Computed values

Compound, Symmetry, System, Functional, Remark, Result, observed
tetragonal Ru2Al3, I4/mmm, "(001) surface, t_film = 14.2 Å", DFT (LDA), doubtful: it includes the strain energy of another functional's geometry, surface energy γ 1.48 J m⁻², -
trigonal AgCu, P3m1, "(11-20) surface, t_film = 4.1 Å", DFT-PBEsol, doubtful, work function Φ 4.43 eV, -
ε-Cu3Sn, Pmmn, "(100) surface, t_film = 4.3 Å", DFT-PBEsol, -, average nearest-neighbour interatomic distance 2.585 Å; geometric slab thickness excluding atomic radii 2.634 Å; minimum interatomic distance 2.520 Å, -
BeGePAs, R3m, "(11-20) surface, 9.5 Å film", DFT (LDA), -, ionization potential 5.28 eV, -
Fe3Co3O8, R-3m, "neutral Fe-on-Co antisite (6-fold site), 28-atom cell, from the pure elements", PW91, doubtful: it includes the strain energy of another functional's geometry, defect formation energy -0.23 eV, -
orthorhombic Ga3PAsSb, Imm2, "(100) surface, t_film = 8.1 Å", PET-OMat-S+D3(BJ) (machine-learned potential), -, surface energy γ 0.75 J m⁻², -
monoclinic CdSnI3Br, Cm, "two-dimensional crystal, number of layers: 1", rev-vdW-DF2, -, hole eff. mass (directional harmonic avg.) 0.830 m_e, -
rhombohedral Ga13C2, R-3m, -, DFT-r2SCAN, doubtful: it includes the strain energy of another functional's geometry, formation energy per atom 0.18 eV atom⁻¹, -
BiSbSeTe2, -, two-dimensional crystal, PW91, -, EA 4.58 eV, -
orthorhombic ScNbO4, Pmn2_1, "(100) surface, t_film = 10.2 Å", DFT-PBEsol, -, EA 4.42 eV, -
tetragonal Ni2B, I4/mcm, "zinc-for-nickel substitution (Zn_Ni), 1 of 16 replaced", DFT (LDA), doubtful: it includes the strain energy of another functional's geometry, substitution energy E_sub 0.54 eV, -
trigonal ordered Zr0.5Ti0.5S2, P-3m1, -, PBE+D3(BJ), -, lattice parameter a 3.509 Å; unit cell dimension c 11.22 Å, -
PbHgSeTe, P63mc, "sheet, 1 layer", PBEsol+D3(BJ), doubtful, EA 5.31 eV, -
orthorhombic TiO2, C222_1, "neutral titanium-site vacancy (V_Ti), periodic cell with 36 atoms", DFT-r2SCAN, -, net spin magnetization integrated over the cell 2 μB; max. atomic spin moment m_s 0.741 μB, -
orthorhombic Ti3CoPd2Ge3, Amm2, "(010) surface, t_film = 22.9 Å", DFT-r2SCAN, -, computed bandgap energy 0.00 eV, -
tetragonal ordered Ge0.5Si0.5O2, I4_1md, "(110) surface, t_film = 8.6 Å", DFT-PBEsol, -, ionization potential 8.43 eV, -
orthorhombic YSc3AlInAs6, Pmm2, -, DFT (LDA), -, density of states within about 0.4 eV of the Fermi energy 0.253 states/eV per atom, -
LaCoSi, -, "thin film exposing the (100) face, about 8 Å thick, orientation given in the ordered crystal's axes, with tin in place of the outermost silicon", DFT-PBE, -, work function Φ 3.18 eV, -
CoSi2, I4/mmm, under -0.8% of biaxial strain in the (001) plane, DFT-PBEsol, -, lattice parameter a 3.727 Å; unit cell dimension c 5.367 Å, -
monoclinic In2GaAlP4, Pm, -, GW (G0W0@PBE), -, computed bandgap energy 1.72 eV, "Al0.25Ga0.25In0.5P (alloy, F-43m): band gap 2.25 eV (disordered alloy, at direct-indirect crossover composition)"
tetragonal ZrSiO4, I-4m2, "(100) surface, t_film = 5.6 Å", DFT-PBE, doubtful: it includes the strain energy of another functional's geometry, surface energy γ 0.61 J m⁻², -
monoclinic Mg3Zn3Te2Se4, Cm, -, DFT-PBEsol, -, polycrystalline P-wave velocity 4.077 km s⁻¹; isotropic aggregate V_S 1.997 km s⁻¹; Debye temperature (elastic) 224.8 K, -
cubic ordered NaBr0.75Cl0.25, Pm-3m, -, DFT-PBEsol, -, isotropic aggregate V_S 2.055 km s⁻¹; Debye temperature (elastic) 232.8 K, -
rhombohedral Rb4MoSe3S, R3m, -, PET-OMat-S (machine-learned potential), -, mean atomic volume 37.4 Å³/atom, -